First-principles data

Within one-shot HSE06 on r2SCAN+rVV10 orbitals and geometries, a freestanding Hf0.5Zr0.5O2 membrane with (-111) faces and 5 cation layers, derived from the monoclinic P21/c polymorph (ordering: alternating Hf/Zr planes, surface substitution: O → NH, 4 per face per cell, cell area: 44 Å²) (remark: not checked against measurements) is found to have a surface energy σ (mean of both faces, relative to the crystal and free NH3 and H2O at 0 K) of 2.65 J/m^2, an energy measured from bulk monoclinic (P21/c) and reservoirs of free NH3 and H2O at 0 K of 727.6 meV per cation and a total-energy change per substitution of NH for O on the bare film, with uptake of NH3 and release of H2O (negative when energetically favoured) of 1.076 eV.
Within LDA on r2SCAN+rVV10 geometries, a slab model of the orthorhombic Pca21 HfO2 (010) surface (free-standing, 2 cation layers) (uncapped clean surfaces, c-axis polar) (remark: not checked against measurements) is found to have a surface energy σ (mean of both faces) of 2.01 J/m^2, an E_rel (reference: bulk monoclinic P21/c) of 1697.9 meV per cation, an E(parent bulk) − E(monoclinic P21/c bulk) of 48.6 meV per cation and an abs. face-to-face vacuum-level offset of 0.01 eV.
Within r2SCAN on r2SCAN+rVV10 geometries, a freestanding ZrO2 membrane with (-111) faces and 5 cation layers, derived from the monoclinic P21/c polymorph (clean surface, 1×2 supercell) (remark: not checked against measurements) is found to have a surface energy σ (mean of both faces) of 1.14 J/m^2, an E_rel (reference: bulk monoclinic P21/c) of 315.6 meV per cation and an abs. face-to-face vacuum-level offset of 0.00 eV.